At the r2SCAN level, GeMoCSn (space group #25) shows a calculated band gap E_g of 0.00 eV.
According to PBEsol, In2Ga2P3As (space group #6) has a calculated min. direct gap of 0.234 eV.
According to PW91, InVC2 (space group #160) has a calculated min. direct gap of 1.183 eV.
According to r2SCAN+rVV10, Zr2CrSi6 (space group #21) (remark: doubtful: it includes the strain energy of another functional's geometry) has an E_form of -0.33 eV/atom.